hexagonal CsSnAs (#186), temperature: 600, bands: hse06, carriers: holes, doping: 19 / strained cells' stresses (r2SCAN) / longitudinal elastic modulus (AMSET input): 48 GPa
Tl3InTe4 (I-42m), temperature: 600, bands: hse06, carriers: electrons, doping: 19 / strained cells' stresses (r2SCAN+rVV10) / longitudinal elastic modulus (AMSET input): 47 GPa
monoclinic Ba₃GaN₃ (#14), temperature: 900, bands: hse06, carriers: electrons, doping: 19 / strained cells' stresses (r2SCAN) / longitudinal elastic modulus (AMSET input): 84 GPa
tetragonal AuInGeTe₄ (#82), temperature: 900, bands: hse06, carriers: electrons, doping: 19 / strained cells' stresses (r2SCAN) / longitudinal elastic modulus (AMSET input): 54 GPa
IrZnIn2 (P42/mnm), temperature: 600, bands: hse06, carriers: holes, doping: 19 / strained cells' stresses (r2SCAN) / longitudinal elastic modulus (AMSET input): 187 GPa
orthorhombic Cs₂BiVO₆ (#62), temperature: 900, bands: hse06, carriers: electrons, doping: 19 / strained cells' stresses (r2SCAN) / longitudinal elastic modulus (AMSET input): 51 GPa
tetragonal Ag₂BeGeO₄ (#82) / strained cells' stresses (r2SCAN) / longitudinal elastic modulus (AMSET input): 173 GPa
tetragonal Ag₂InGaTe₄ (#82), temperature: 600, bands: hse06, carriers: holes, doping: 19 / strained cells' stresses (r2SCAN) / longitudinal elastic modulus (AMSET input): 65 GPa
MgSb2O4 (P42/mbc), temperature: 900, bands: hse06, carriers: electrons, doping: 19 / strained cells' stresses (r2SCAN) / longitudinal elastic modulus (AMSET input): 90 GPa
rhombohedral Pb₂Ce₂N₂Se₃ (#166), temperature: 600, bands: hse06, carriers: electrons, doping: 19 / strained cells' stresses (r2SCAN) / longitudinal elastic modulus (AMSET input): 129 GPa
rhombohedral InGeSe (#166) / strained cells' stresses (r2SCAN+rVV10) / longitudinal elastic modulus (AMSET input): 62 GPa
rhombohedral Sc₆MoO₁₂ (#148) / strained cells' stresses (r2SCAN) / longitudinal elastic modulus (AMSET input): 286 GPa
tetragonal Cu₂HgTiSe₄ (#111), temperature: 600, bands: hse06, carriers: holes, doping: 19 / strained cells' stresses (r2SCAN) / longitudinal elastic modulus (AMSET input): 56 GPa
monoclinic AgAuGeSe₃ (#9), temperature: 600, bands: hse06, carriers: electrons, doping: 19 / strained cells' stresses (r2SCAN) / longitudinal elastic modulus (AMSET input): 38 GPa
SnSb2Te4 (R-3m), temperature: 600, bands: hse06, carriers: holes, doping: 19 / strained cells' stresses (r2SCAN+rVV10) / longitudinal elastic modulus (AMSET input): 63 GPa
monoclinic RuSbAs (#14), temperature: 600, bands: hse06, carriers: electrons, doping: 19 / strained cells' stresses (r2SCAN+rVV10) / longitudinal elastic modulus (AMSET input): 282 GPa